1. C4H8Cl2CoO2 [#15], at 300 K: r2SCAN+rVV10 phonon thermal conductivity 0.82 W m-1 K-1, lattice contribution to thermal conductivity in the isotopically pure limit 0.82 W m-1 K-1, lattice thermal conductivity of a polycrystal with 100 nm grains 0.79 W m-1 K-1, phonon thermal diffusivity 0.49 mm²/s, heat-capacity-weighted mean anharmonic linewidth relative to frequency (%) 6.5
2. Rb2CuV2O4(PO4)2 [#14], at 300 K: DFT (r2SCAN) phonon thermal conductivity along the a axis 0.84 W m-1 K-1, κL along b 1.1 W m-1 K-1, lattice thermal conductivity κl in the c direction 1.1 W m-1 K-1